{"compound": "orthorhombic ZnSr₂S₃", "space_group": "Pnma, no. 62", "method": "r2SCAN+rVV10", "bulk elastic modulus [GPa]": 55}
{"compound": "orthorhombic InVTi₂", "space_group": "Cmcm, no. 63", "method": "r2SCAN", "bulk elastic modulus [GPa]": 106}